Crystal & Symmetry & System & Functional & Remark & Result & lab value \\
\hline
As4S4 (arsenic(II) sulfide) & I-42m & - & r²SCAN & - & r2SCAN-calculated ε_inf 5.44 & - \\
SiO2 (silicon dioxide) & Cc & (001)-oriented surface & GGA-PBEsol & may be polar & surface energy per unit area 1.33 J m-2 & SiO2 (phase not stated): mean surface energy 0.287 J/m² \\
HfSi2O6 & C2/c & - & r²SCAN & - & lattice thermal conductivity along the most conductive direction at room temperature (BTE, r2SCAN) 13.53 W/m-K & - \\
SiP (silicon phosphide) & P-3m1 & - & r2SCAN+rVV10 & - & formation energy -0.16 eV/atom & SiP (Cmc21): formation enthalpy -61.9 kJ/mol (298 K) \\